Computed values

Q: What does rev-vdW-DF2 give for SiH2I2 adsorbed on Si-terminated CoSi2(111) precovered with 3.4 ethylcyclopentadienyl (EtCp) per nm² (1.49 nm² cell) (remark: the layer has a lower arrangement that the search missed)?
A: The net Bader charge on the adsorbate is 0.01 e, the work function change on adsorption is 0.25 eV and the highest harmonic wavenumber of the adsorbate is 2219 cm-1.

Task: estimate the rev-vdW-DF2 result for NH2NH on the (111) surface of platinum.
Answer: net Bader charge on the adsorbate -0.03 e, work function change on adsorption (one adsorbate per 1.29 nm²) -1.02 eV and highest harmonic wavenumber of the adsorbate 3366 cm-1

Q: What does rev-vdW-DF2 give for adsorbed CCHCHC on Ir(111) with preadsorbed N at 3.9 atoms/nm² (1.03 nm² cell)?
A: The net Bader charge on the adsorbate is -0.61 e, the work function change on adsorption is -0.57 eV and the highest harmonic wavenumber of the adsorbate is 3079 cm-1.

Task: estimate the rev-vdW-DF2 result for H2 on MeCp-covered Rh(111) (MeCp coverage 2.5 nm⁻²) (1.57 nm² cell) (remark: an adsorbed state may be short-lived; only a state on top of the layer, and a chemisorbed one may have been missed; it may split as it lands).
Answer: net Bader charge on the adsorbate 0.00 e, work function change on adsorption 0.01 eV and highest harmonic wavenumber of the adsorbate 4278 cm-1

Q: What does rev-vdW-DF2 give for AlH3(N(CH3)3) adsorbed on Al-terminated γ-TiAl(110) precovered with 7.3 Br per nm² (1.37 nm² cell) (remark: the surface itself rearranges; the layer rearranges into a lower form than its reference; an adsorbed state may be short-lived; it may split as it lands; the layer has a lower arrangement that the search missed; may include a further rebuilding of the surface)?
A: The net Bader charge on the adsorbate is -0.23 e, the work function change on adsorption is -0.96 eV and the highest harmonic wavenumber of the adsorbate is 3060 cm-1.

Q: What does r²SCAN+rVV10 give for O3 on GaN(10-10) with every top Ga capped by one NH2 and every top N capped by one H (coverage 1.01 per nm², intact) (remark: at best metastable, as a reacted form is lower in r2SCAN+rVV10)?
A: The net Bader charge on the adsorbate is -0.36 e and the vacuum level shift on adsorption is 0.26 eV.

Task: estimate the r²SCAN+rVV10 result for acetic acid adsorbed on 4H-SiC(000-1), with one H on each top C atom (coverage 1.02 per nm², intact).
Answer: net Bader charge on the adsorbate -0.01 e and vacuum level shift on adsorption -0.09 eV

Task: estimate the r²SCAN+rVV10 result for HfCp(NMe2)3 adsorbed on fluorinated rutile SnO2(110), with 4.7 terminal F and 4.7 bridging F per nm² (coverage 0.78 per nm², intact) (remark: the gap nearly closes, so it's sensitive to the cell and method; at best metastable, as a reacted form is lower in r2SCAN+rVV10).
Answer: net Bader charge on the adsorbate 0.97 e, vacuum level shift on adsorption -3.87 eV and magnitude of the adsorbate's Hirshfeld spin moment 0.97 μB